Calculated properties

silver mercury tin telluride (Ag2HgSnTe4) in I-42m, (105) surface / r2SCAN+rVV10 / surface energy 0.40 J/m²
CuAl3PN5 in P-42_1m, (112) surface / r2SCAN (remark: may be polar) / surface energy 2.63 J/m²
In2Ta3S6 in P-62m, (0001) surface / r2SCAN+rVV10 / surface energy 0.20 J/m²
L10 silver antimony telluride, (101) surface / r2SCAN+rVV10 / surface energy 0.44 J/m²
lanthanum niobium oxide (LaNb3O9) in Pmma, (101) surface / PBEsol / surface energy 1.05 J/m²
V2Ni4Cu3 intermetallic in C2/m, (001) surface / r2SCAN / surface energy 1.60 J/m²
lithium dimolybdate (Li2Mo2O7) in P-1, (10-1) surface / r2SCAN+U+rVV10 / surface energy 0.44 J/m²
Pt4AlGe2Si in P2_1, (20-1) surface / r2SCAN / surface energy 1.40 J/m²
lithium barium phosphide (LiBaP) in P-6m2, (0001) surface / r2SCAN / surface energy 0.68 J/m²
Zr4BN in P4_122, (110) surface / r2SCAN / surface energy 1.77 J/m²
Cu16Cd7PtSi8Te8S24 in Cm, (110) surface / r2SCAN / surface energy 0.41 J/m²
osmium aluminum silicide (Os3AlSi2) in P-3m1, (10-12) surface / r2SCAN / surface energy 2.19 J/m²
nickel gallium oxide (Ni7Ga2O10) in P2_1/m, (001) surface / r2SCAN+U / surface energy 1.57 J/m²
Si5O4N4 in Pmn21, (010) surface / r2SCAN / surface energy 2.33 J/m²
Lu27In7ZrN35 in R3, (10-11) surface / r2SCAN / surface energy 1.95 J/m²
PaPt3 in P63/mmc, (0001) surface / r2SCAN / surface energy 1.45 J/m²